First-principles data

Q: What does N12 give for Zr$_2$Ti$_2$As$_4$Te$_3$Se (No. 5) (remark: doubtful: it includes the strain energy of another functional's geometry)?
A: The energy of mixing from ZrTiAs2Te2 and ZrTiAs2Se2 in the Imm2 structure is 15.61 meV/atom.

Q: What does PET-OMAD-S (machine-learned potential) give for ZrTiAs$_2$TeSe (No. 44)?
A: The energy of mixing from ZrTiAs2Te2 and ZrTiAs2Se2 in the Imm2 structure is 30.05 meV/atom.